According to PET-MAD-S 1.6 (machine-learned potential), a neutral Pt-on-Pd antisite in Ir2PtPdSi4 in Pm (32-atom cell, from the pure elements) has a defect formation energy of -0.41 eV.